Formula, Symmetry, Theory, Formation energy per atom [eV atom⁻¹]
MgPd₂Zn, Cmmm, TM, -0.6
Ta₂Ni, Fmmm, RPA@r2SCAN, -0.1